compound & symmetry & system & theory & surface energy [J/m2] \\
\hline
Mn3SiB & P-6m2 & (21-30) surface & DFT (r2SCAN) & 1.83 \\
Mn$_2$CrTe$_3$(112) surface & Ibam & - & DFT (r2SCAN) & 0.35 \\
Co2B & I4/mcm & (101) surface & DFT (r2SCAN) & 2.79 \\
MnFeO$_3$(10$\bar{1}$4) surface & R3 & - & DFT (r2SCAN) & 1.04 \\
tetragonal WSi$_2$(110) surface & I4/mmm & - & DFT (r2SCAN) & 2.44 \\
Al$_5$B$_3$C$_6$(010) surface & Cm & - & DFT (r2SCAN) & 1.63 \\
Tc$_2$Al(107) surface & I4/mmm & - & DFT (r2SCAN) & 2.98 \\
ordered Rb$_3$AsTe$_{0.5}$Se$_{1.5}$S$_2$(01$\bar{1}$) surface & P$\bar{1}$ & - & DFT (r2SCAN) & 0.19 \\
Ti$_3$CrCo$_4$Si$_4$(111) surface & Pmc2$_1$ & - & DFT (r2SCAN) & 2.36 \\
La$_5$Ru$_2$Bi(001) surface & I4/mcm & - & DFT (r2SCAN) & 0.65 \\
Li3In3Sn5 & P-43m & (110) surface & r2SCAN+rVV10 & 0.67 \\
Mn2Ni2H & Cmce & (001) surface & DFT (r2SCAN) & 1.86 \\